Simulation summary

thermal (non-plasma) ALD of TiSi2 on the Si/Ti-terminated C54-TiSi2(131) surface (lattice axes a < b < c), TiBr4 first, then SiH4, then H2, doses: 10 Pa for 2 s then 100 Pa for 10 s then 100 Pa for 10 s, with 5 s purges; a mean-field microkinetic model on r2SCAN+rVV10//rev-vdW-DF2 (worse than guessing on published processes) (remark: this model missed its lab check; some by-products' volatility is assumed; saturation is unsure, as dense layers rebuild the surface; no growth of TiSi2; that may be false, as this functional puts deposition too far uphill); net Si GPC at 100 °C 0.00 atoms/nm²; net Ti GPC at 100 °C 0.00 atoms/nm²; net Si GPC at 200 °C 0.00 atoms/nm²; net Ti GPC at 200 °C 0.00 atoms/nm²; net Si GPC at 300 °C 0.00 atoms/nm²; net Ti GPC at 300 °C 0.00 atoms/nm²
thermal ALD of TiSi on Si-terminated TiSi(210) (axes b < c < a) from Ti(CH3)2Cp2, then SiH2Cl2, doses: 10 Pa for 2 s then 100 Pa for 10 s, with 5 s purges; a mean-field microkinetic model on rev-vdW-DF2 (worse than guessing on published processes) (remark: this model missed its lab check; growth from the precursor alone may be false; the model has no sink for the precursor's carbon, so any that stays limits growth; some by-products' volatility is assumed; no growth of TiSi, with solid SiC favoured; that may be false, as this functional puts deposition too far uphill; not yet steady); net Si GPC at 300 °C 0.00 atoms/nm²; net Ti GPC at 300 °C 0.00 atoms/nm²